DFT results

HSE run on hexagonal Zn₄Pd₂GaAl in P6̄m2, #187 finished: calculated E_gap = 0.0 eV
DD-r²SCANH run on tetragonal AlHCl in I4/mmm, #139, fixed InHCl cell finished: calculated E_gap = 4.1 eV
HSE run on tetragonal SrAgSCl in P4/nmm, #129, [001] axis strained uniaxially by -1.2% finished: calculated E_gap = 2.1 eV
DD-r²SCANH run on orthorhombic LaSeCl in Pnma, #62 finished: calculated E_gap = 2.6 eV
HISS run on InGaNSb in R3m finished: calculated E_gap = 0.0 eV
r²SCANh run on tetragonal MgAg₂GeSe₄ in I4̄2m, #121 finished: calculated E_gap = 1.2 eV
HSE run on rhombohedral PtCuAl₄ in R3̄m, #166 finished: calculated E_gap = 0.0 eV
HSE run on orthorhombic Mg₂Zn₃Se₄Te in Imm2, #44, at a pressure of 6 GPa finished: calculated E_gap = 2.6 eV